DFT results

We ran MACE-MPA-0 (machine-learned potential) on BaRuPtO6 (P312) (remark: without LO-TO splitting) and found that its highest phonon wavenumber at q = 0 (without LO–TO splitting) is 578 cm-1. When a neutral Sb-on-Au antisite in Cs2AuSb (Cmcm) (32-atom cell) is calculated with DD-r2SCANH, the calculated width of the largest electronic gap close to EF is 1.431 eV and the calculated electronic gap between occupied and empty levels is 1.431 eV. When rhombohedral MgNi2In4(10-11) surface (R-3m) (thickness t = 3.7 Å) is calculated with PBEsol, the surface energy is 0.9 J/m2. When tetragonal LaRuPdSi2(100) surface (I-4m2) (thickness t = 12.3 Å) is calculated with r2SCAN, the work function Φ is 4.1 eV. We ran r2SCAN on K2Na3AuO4 (C2/m) and found that its cell parameter a is 5.753 angstrom, its cell parameter along the b axis is 10.55 angstrom and its lattice constant c is 5.901 angstrom. We ran PBEsol+DMFT on hexagonal FePt3 (P63/mmc) and found that its largest long-lived d-shell local moment in the paramagnetic state is 2.891 Bohr magnetons and its instantaneous d-shell moment (maximum over sites) is 3.036 Bohr magnetons. We ran HSE06 on tetragonal SrCaTi2N4 (P4mm) and found that its calculated width of the largest electronic gap close to EF is 1.940 eV and its calculated electronic gap between occupied and empty levels is 1.940 eV. When iodine incorporated on the sulfur sublattice (I_S) in orthorhombic LaAuSTe (Pbcm) (1 in every 8 substituted) is calculated with r2SCAN+D3(BJ), the substitution energy E_sub is 1.5 eV. We ran r2SCAN on rhombohedral Hf2ZrNbN3(11-20) surface (R3m) (thickness t = 4.8 Å) and found that its mean nearest-neighbor separation is 2.085 angstrom, its vertical distance between the film's topmost and bottommost nuclei is 3.264 angstrom and its shortest interatomic distance is 2.006 angstrom. When tetragonal Tb2Pd2In (P4/mbm) is calculated with r2SCAN, the calculated E_gap is 0.0 eV. When Pb substituting for In in La4InTe3 (I4/mmm) (1 in 4) is calculated with rev-vdW-DF2, the DOS within ~0.4 eV of EF is 0.440 states/eV per atom. When TiAuIn2 (P4/mmm) is calculated with r2SCAN+SOC, the DOS within ~0.4 eV of EF is 0.528 states/eV per atom.